Calculated properties

tetragonal Ba2NiAgN (space group P4/mmm) by SOGGA -> formation energy -0.4 eV per atom
BeZnGe2P2As2 (space group P1) by PET-OMAD-S+D3(BJ) (machine-learned potential) -> formation energy -0.2 eV per atom
trigonal Al2Tl2TeSe3 (space group P3m1) by HSE -> formation energy -0.7 eV per atom
tetragonal TiAgCu (space group I4mm) by SevenNet-l3i5 (machine-learned potential) -> formation energy 0.0 eV per atom
rhombohedral TiTaZnC (space group R3m) by GGA-PBEsol -> formation energy -0.5 eV per atom
monoclinic LiHg2TlSe2S2 (space group C2) by GAM -> formation energy -0.2 eV per atom
hexagonal Zr5TaC2N4 (space group P-6m2) by OFR2 -> formation energy -1.5 eV per atom
orthorhombic YLu3Zr2P6 (space group Amm2) by PET-OMat-S (machine-learned potential) -> formation energy -1.5 eV per atom
monoclinic ZrTe2S (space group P21/m) by DFT-LDA (remark: doubtful: it includes the strain energy of another functional's geometry) -> formation energy -0.9 eV per atom
RuPtAl2 (space group P4/mmm) by RPA@r2SCAN (remark: doubtful: it includes the strain energy of another functional's geometry) -> formation energy -1.0 eV per atom
tetragonal KCd2AlS4 (space group I-42m) by GGA-PBEsol -> formation energy -0.9 eV per atom
Mg2OS (space group Pmmn) by r2SCAN+rVV10 -> formation energy -2.3 eV per atom
rhombohedral ScLiTe2 (space group R3m) by r²SCAN -> formation energy -1.4 eV per atom
monoclinic Cs5HBr2F2 (space group C2/m) by HSE (remark: doubtful: it includes the strain energy of another functional's geometry) -> formation energy -1.9 eV per atom
cubic ScRuCoIn (space group F-43m) by PET-OMat-S (machine-learned potential) -> formation energy -0.2 eV per atom
SrCa5Ge2O2 (space group I4/mmm) by GGA-PBEsol -> formation energy -1.6 eV per atom
tetragonal InB4PSb4 (space group I-4) by BEEF-vdW -> formation energy 0.4 eV per atom
triclinic WSCl4 (space group P-1) by HSE06+D3(BJ) -> formation energy -0.9 eV per atom
Na2SiSeO6 (space group R3) by r²SCAN -> formation energy -1.8 eV per atom
orthorhombic Ru7Al (space group Fmm2) by HSE (remark: doubtful: it includes the strain energy of another functional's geometry) -> formation energy -0.1 eV per atom
trigonal CdAsP (space group P3m1) by vdW-DF3-opt2 -> formation energy 0.1 eV per atom
orthorhombic TiTaRuAl3 (space group Amm2) by vdW-DF3-opt1 -> formation energy -0.4 eV per atom
rhombohedral Sc2SnSb (space group R-3m) by MACE-MPA-0 (machine-learned potential) -> formation energy -0.7 eV per atom
orthorhombic CaZn2SiGe (space group Cmcm) by DFT-LDA -> formation energy -0.3 eV per atom
cubic La2RuPd (space group Fm-3m) by vdW-DF (remark: doubtful: it includes the strain energy of another functional's geometry) -> formation energy -0.5 eV per atom
tetragonal AgPt5 (space group P4/mmm) by GGA-PBEsol -> formation energy 0.0 eV per atom
orthorhombic BiPO4 (space group Cmcm) by PBEsol+D3 -> formation energy -2.0 eV per atom; vs experiment: BiPO4 (monoclinic, P21/c): formation enthalpy -1173 kJ/mol
rhombohedral Y2ScAlN4 (space group R3m) by PET-OMAD-S (machine-learned potential) -> formation energy -1.7 eV per atom
tetragonal SbSeO (space group I4/mmm) by SevenNet-0 (machine-learned potential) -> formation energy -0.7 eV per atom
triclinic MgGa2Se2STe (space group P1) by r²SCAN -> formation energy -0.9 eV per atom
rhombohedral K2Na2HgAs2 (space group R-3m) by r²SCAN -> formation energy -0.5 eV per atom
Al6N2P2SbAs (space group P1) by HSE (remark: doubtful: it includes the strain energy of another functional's geometry) -> formation energy -0.6 eV per atom